DFT results

fergusonite GdNbO4 by HISS → total spin moment per cell 28 Bohr magnetons, largest atomic spin magnetic moment 6.938 Bohr magnetons